Computed values

1. V_Si + H near the SiO2/4H-SiC interface (polar faces), 0.7 Å deep in 4H-SiC, interface 1, Si-face (0001) 4H-SiC/SiO2: TASK (remark: one site in one model; the same calculation in HSE06 missed its lab check) thermodynamic charge-state transition energy (-2/-3) measured from the valence band top of 4H-SiC 2.34 eV